Simulation summary

Calculations on Si-Cl cleavage in Si(SiH<sub>3</sub>)<sub>3</sub>-Cl by F⁻ (halogen-etched Si cluster model, aqueous) (1 further explicit water, etchant at 1 mol/L, associative path) with ωB97M-V/SMD//B3LYP-D4 (remark: this method missed its lab check; no saddle was found, so a constrained structure stands in for it; with so few waters the separated reactants lie too high, so the etchant seems too reactive) yield an electronic energy of the first transition state relative to the separated reactants (Si-F forms) of -17.9 kJ/mol and an electronic energy of the second transition state relative to the separated reactants (Si-Cl breaks) of -63.3 kJ/mol.

With ωB97M-V/SMD//B3LYP-D4, we obtain for the oxidation of the Ga–P bond in the GaP cluster model GaCl<sub>2</sub>(H<sub>2</sub>O)-PH<sub>2</sub> by H<sub>2</sub>O<sub>2</sub> in aqueous solution (1 M etchant, +3 explicit H2O, multi-step oxidation) (remark: this method missed its lab check; probably too high, as this functional overestimates saddles with a long O-O bond; includes the metal's uptake of water; the metal may hold too few waters) an electronic energy of the first transition state relative to the separated reactants (P-O forms, O-O breaks and H transfer) of 54.2 kJ/mol.

Calculations on H<sub>2</sub>SO<sub>4</sub>-mediated Si–O bond hydrolysis in SiF<sub>3</sub>–OSi(OH)<sub>3</sub> (SiO<sub>2</sub> cluster model) in water (with 3 extra water molecules treated explicitly, 1 mol L⁻¹ preassembled etchant, via an associative pathway) with ωB97M-V/SMD//B3LYP-D4 (remark: this method missed its lab check; no saddle was found, so a constrained structure stands in for it) yield an electronic energy of the first transition state relative to the separated reactants (Si-O forms) of -35.7 kJ/mol.

Calculations on the aqueous cleavage of the Si-Sn bond of SiF3-SnH3 (a cluster model of SiGeSn) by OH⁻ (3 further explicit waters, etchant at 1 mol/L, associative path) with ωB97M-V/SMD//B3LYP-D4 (remark: this method missed its lab check; no saddle was found, so a constrained structure stands in for it) yield an electronic energy of the first transition state relative to the separated reactants (Si-O forms and H transfer) of -19.5 kJ/mol.

With ωB97M-V/SMD//B3LYP-D4, we obtain for aqueous-phase Ge–H bond breaking by F⁻ attack on a GeH(GeH<sub>3</sub>)F–H cluster representing germanium (extra explicit waters: 3, etchant: 1 M, mechanism: associative) (remark: this method missed its lab check; no saddle was found, so a constrained structure stands in for it) an electronic energy of the first transition state relative to the separated reactants (Ge-F forms) of -24.9 kJ/mol.

Calculations on aqueous-phase scission of the silicon–germanium bond in SiHF<sub>2</sub>-GeH<sub>3</sub> (a molecular model for SiGe) by the OH⁻ ion (extra explicit waters: 3, etchant: 1 M, mechanism: associative) with ωB97M-V/SMD//B3LYP-D4 (remark: this method missed its lab check; no saddle was found, so a constrained structure stands in for it) yield an electronic energy of the first transition state relative to the separated reactants (Si-O forms and H transfer) of -24.7 kJ/mol.

Calculations on the breaking of the Ga-N bond in a cluster model of GaN, Ga(OH)<sub>2</sub>(H<sub>2</sub>O)-NHGa(OH)<sub>2</sub>(H<sub>2</sub>O), on reaction with H<sub>2</sub>SO<sub>4</sub> in the aqueous phase (reactants plus 3 explicit H2O, preformed etchant complex conc. 1 M, incoming group attaches to the metal first) with ωB97M-V/SMD//B3LYP-D4 (remark: this method missed its lab check; the vibrations don't confirm a saddle; includes the metal's uptake of water; the metal may hold too few waters; forms with a further bridge, which can be much lower, were left out) yield an electronic energy of the first transition state relative to the separated reactants (Ga-O forms and H transfer) of -106.5 kJ/mol.

Calculations on the wet-etch step in which F⁻(aq) cleaves the Si-O bond of SiF<sub>3</sub>-OB(OH)<sub>2</sub> (model cluster for borosilicate glass) (extra explicit waters: 3, etchant: 1 M, mechanism: associative) with ωB97M-V/SMD//B3LYP-D4 (remark: this method missed its lab check; no saddle was found, so a constrained structure stands in for it) yield an electronic energy of the first transition state relative to the separated reactants (Si-F forms) of -44.2 kJ/mol.

With ωB97M-V/SMD//B3LYP-D4, we obtain for aqueous-phase scission of the indium–antimony bond in In(OH)<sub>2</sub>(H<sub>2</sub>O)-SbH<sub>2</sub> (a molecular model for InSb) by the OH⁻ ion (reactants plus 3 explicit H2O, etchant conc. 1 M, hydrolysis route) (remark: this method missed its lab check; no saddle was found, so a constrained structure stands in for it; includes the metal's uptake of water; the metal may hold too few waters) an electronic energy of the first transition state relative to the separated reactants (In-O forms and In-Sb breaks) of -5.8 kJ/mol.

Calculations on Si–O bond cleavage in SiH<sub>2</sub>(OSiH<sub>3</sub>)–OSiH<sub>3</sub> (hydrogen silsesquioxane cluster model) by F⁻ in aqueous solution (extra explicit waters: 3, etchant: 1 M, mechanism: associative) with ωB97M-V/SMD//B3LYP-D4 (remark: this method missed its lab check; no saddle was found, so a constrained structure stands in for it) yield an electronic energy of the first transition state relative to the separated reactants (Si-F forms) of 54.9 kJ/mol and an electronic energy of the second transition state relative to the separated reactants (Si-O breaks) of 0.6 kJ/mol.

With ωB97M-V/SMD//B3LYP-D4, we obtain for the wet chemical oxidation of the In-As bond in InAs (cluster model In(OH)<sub>2</sub>(H<sub>2</sub>O)-AsH<sub>2</sub>) by HO<sub>2</sub>⁻ in water (1 M etchant, +3 explicit H2O, multi-step oxidation) (remark: this method missed its lab check; probably too high, as this functional overestimates saddles with a long O-O bond; includes the metal's uptake of water; the metal may hold too few waters) an electronic energy of the first transition state relative to the separated reactants (As-O forms and O-O breaks) of 23.4 kJ/mol.

With ωB97M-V/SMD//B3LYP-D4, we obtain for the aqueous cleavage of the Ge-Sn bond of GeH3-SnH3 (a cluster model of GeSn) by water (3 further explicit waters, in pure water, direct path with no adduct) (remark: this method missed its lab check; no saddle was found, so a constrained structure stands in for it; a structure keeps a stray imaginary mode) an electronic energy of the first transition state relative to the separated reactants (Ge-O forms and Ge-Sn breaks) of 107.6 kJ/mol.